formula, case, functional, remark, Ge-Cl distance at the transition state (a bond that the reaction forms) [Å], scissile Cl–H bond length in the transition structure [angstrom], lower limit of the transition-state imaginary vibrational frequency [cm⁻¹]
clean (110) face of GeO₂ in the tetragonal rutile structure, "etch step *GeCl2 + HCl(g) → *GeCl2-Cl + H (on 1 O) (HCl splitting its H-Cl bond; once the site has reacted with 2 HCl), simulation cell of 1.07 nm²", r2SCAN+rVV10, sensitive to the slab's thickness, 2.59, 1.56, 542